First-principles data

According to DFT (r2SCAN), an In vacancy near the interface of Al2O3 on As-terminated In0.5Ga0.5As(001) (2.3 Å into the In0.5Ga0.5As from interface 2, the lower As-terminated (001) face of In0.5Ga0.5As against Al2O3, at a site bonded to 4 As) (remark: one site in one model; one charge is only metastable; the defect moves or rebonds away from this site; includes a wider rearrangement of the stack; the same calculation in HSE06 missed its lab check) has an ε(+1/-2) − E$_{VBM}$, In$_{0.5}$Ga$_{0.5}$As of 0.58 eV and an ε(-1/-2) − E$_{VBM}$, In$_{0.5}$Ga$_{0.5}$As of 0.47 eV.
According to DFT (r2SCAN), a vacant In site close to the coherent, pseudomorphic In$_{0.5}$Ga$_{0.5}$As/InP(001) interface (5.1 Å deep in In$_{0.5}$Ga$_{0.5}$As, measured from interface 1, 4-fold coordinated by As) (remark: one site in one model; a metastable level in HSE06; the same calculation in HSE06 missed its lab check) has an ε(-1/-2) − E$_{VBM}$, In$_{0.5}$Ga$_{0.5}$As of 0.18 eV.